* alpha-quartz SiO2 (space group P3221), B on Si's site next to interstitial Cu, charge +1, C1 symmetry, local vibrational mode: the highest of 3: PBEsol at r2SCAN's lattice (remark: its lab check passed, but had no case like this; may lie within the host's longitudinal optical band) harmonic wavenumber 1238 cm^-1